First-principles data

With PBEsol, we obtain for Pb3S2Se(0 1 0) [P21/m] (film thickness 6.0 Å) an E_vac − E_VBM of 4.39 eV. Calculations on a freestanding sheet of TiP2O6F2 [P-3] (1 monolayer) with r2SCAN+D3(BJ) yield an E_vac − E_VBM of 8.83 eV.